Simulation summary

Ni₈ZnSi₂ [Immm, #71]; r2SCAN; shear modulus G: 79.5 GPa; Young's modulus (Y): 211 GPa; Poisson coefficient: 0.33; volumetric mass density: 8.13 g/cm³; bulk modulus B: 203 GPa; A^U: 0.94